Compound	Space group	Case	Functional	Calculated width of the largest electronic gap close to EF [eV]	Calculated ε(lowest unoccupied) − ε(highest occupied) [eV]	experimental value
cinnabar (mercury(II) sulfide)	-	Au-for-Hg substitution, site fraction 1/12	HSE06+D3(BJ)	1.434	0.000	undoped HgS (cinnabar (alpha), P3121): band gap = 2.1 eV (direct)
Cd3SnSe4	I-42m	Pb substituting for Sn, 1 in 4	WC	0.950	0.950	-
Mg₄Zn₄S₇Se	P3m1	Bi-for-Zn substitution (site 4 of 4), site fraction 1/12	DFT (r2SCAN)	1.470	0.903	-
ordered Zr₀.₂Ti₀.₈S₂	P3̄m1	neutral S on the Ti site (site 2 of 2), cell size N_atoms = 45	HSE06+D3(BJ)	0.751	0.751	-